When the RhH2 + Cl⁺ dissociation channel of the isolated, rearranged RhH2Cl⁺ ion is calculated with ωB97M-V//ωB97X-D3(BJ) (remark: not checked against measurements; a ground state's spin is unsure), the dissociation energy at 0 K is 6.88 eV. We ran ωB97M-V//ωB97X-D3(BJ) on the gas-phase dissociation MgCp(NCO)⁺ → MgCp + NCO⁺ (remark: not checked against measurements) and found that its dissociation energy at 0 K is 7.71 eV. We ran ωB97M-V//ωB97X-D3(BJ) on the gas-phase dissociation Mo(PhEt)(CO)3⁺ → Mo(CO)3⁺ + PhEt (PhEt: ethylbenzene) (remark: not checked against measurements) and found that its dissociation energy at 0 K is 3.68 eV. When the gas-phase dissociation SiMe3(nPr)⁺ → SiMe3⁺ + nPr is calculated with ωB97M-V//ωB97X-D3(BJ) (remark: not checked against measurements), the dissociation energy at 0 K is 1.13 eV.